Simulation summary

- BiPd4As3 (Imm2, orthorhombic), (010) surface plane, film thickness 12.0 Å: r2SCAN+SOC E_vac − E_F 5.06 eV